formula	case	method	remark	d(Ga–N) at the TS (bond formed) [Å]	d(Ga–H) at the TS (bond formed) [Å]	transition-state interatomic distance of the N–H bond broken in the reaction [Å]	lower bound on the imaginary frequency of the transition state [1/cm]
(0001) surface of GaN, hydrogen-terminated away from the reaction site	reaction GaCl(g) + NH2* → NH(GaHCl)* (insertion in a surface bond) at a surface Ga atom, three out of four top-layer atoms carry H, as does an Ga next to the site, 1.05 nm² simulation cell	r2SCAN+rVV10	the surface rearranged as it relaxed	1.90	1.71	1.56	1400